compound & case & functional & result \\
\hline
subsurface interstitial N in stepped Mo(321) & the most weakly bound atom of an adsorbed layer of 5.4 N atoms/nm² (3 per cell), with the others left on the surface, most stable site up to 2.15 Å deep & rev-vdW-DF2 & max. host atom displacement (combined effect of all N in the cell) 0.75 Å; E$_{strain}$ of the host lattice (whole cell, due to all N atoms) 2.31 eV \\
F_ad on NiSi(010) (mixed Ni/Si termination) & axes b < a < c, the most weakly bound atom of an adsorbed layer of 5.2 F atoms/nm² (3 per cell), with the others left on the surface, most stable site & rev-vdW-DF2 & max. host atom displacement (combined effect of all F in the cell) 0.16 Å; E$_{strain}$ of the host lattice (whole cell, due to all F atoms) 0.24 eV \\